Q: What does PET-OMat-S (machine-learned potential) give for hexagonal ordered Hf0.5Zr0.5 (11-20) in P-6m2, #187 (4.8-Å-thick slab)?
A: The surface energy is 1.64 J/m2.

Task: estimate the GGA-PBEsol result for the (010) surface of NaLiY2Se4 in C2/m (6.1 Å film).
Answer: surface energy 0.90 J/m2

Task: estimate the GGA-PBE result for monoclinic hafnium oxide (001) in P2_1/c, #14 (5.2-Å-thick slab).
Answer: surface energy 1.16 J/m2

Task: estimate the PET-MAD-S 1.6 (machine-learned potential) result for monoclinic Ge2BiSbTe5 (010) in Cm, #8 (12.1-Å-thick slab).
Answer: surface energy 0.09 J/m2

Q: What does GGA-PBEsol give for the (100) surface of ε-Cu3Sn in Pmmn (4.3 Å film)?
A: The surface energy is 1.09 J/m2.

Q: What does DFT-LDA give for rhombohedral B2NP (11-20) in R3m, #160 (7.2-Å-thick slab) (remark: doubtful: it includes the strain energy of another functional's geometry)?
A: The surface energy is 0.91 J/m2.

Task: estimate the PET-OMAD-S (machine-learned potential) result for trigonal ordered ZnS0.5Te0.5 (11-20) in P3m1, #156 (6.1-Å-thick slab).
Answer: surface energy 0.27 J/m2

Q: What does GGA-PBE give for monoclinic ScInS3 (010) in Cm, #8 (7.6-Å-thick slab)?
A: The surface energy is 0.40 J/m2.

Task: estimate the GGA-PBEsol result for rhombohedral TlBiSeTe (11-20) in R3m, #160 (8.7-Å-thick slab).
Answer: surface energy 0.35 J/m2

Task: estimate the PET-OMat-S (machine-learned potential) result for monoclinic ordered Zr0.5Ti0.5O2 (001) in P2/c, #13 (5.2-Å-thick slab).
Answer: surface energy 0.96 J/m2

Task: estimate the PBEsol+D3(BJ) result for the (100) surface of rutile GeO2 in P42/mnm (6.6 Å film) (remark: doubtful: it includes the strain energy of another functional's geometry).
Answer: surface energy 1.53 J/m2

Task: estimate the PBE+D3 result for orthorhombic ordered In0.5Al0.5N (010) in Pna2_1, #33 (13.3-Å-thick slab) (remark: doubtful: it includes the strain energy of another functional's geometry).
Answer: surface energy 2.00 J/m2

Task: estimate the GGA-PBEsol result for orthorhombic HfWCo (110) in Fmmm, #69 (6.4-Å-thick slab).
Answer: surface energy 2.82 J/m2

Q: What does PET-OMAD-S (machine-learned potential) give for the (001) surface of Ta2NbGe6 in C222 (6.8 Å film)?
A: The surface energy is 1.81 J/m2.

Task: estimate the r²SCAN result for trigonal NiAuSn2 (11-20) in P-3m1, #164 (12.5-Å-thick slab) (remark: doubtful: it includes the strain energy of another functional's geometry).
Answer: surface energy 1.00 J/m2

Q: What does PET-OMAD-S (machine-learned potential) give for the (001) surface of AuCu2Sn in Cmcm (8.8 Å film)?
A: The surface energy is 0.92 J/m2.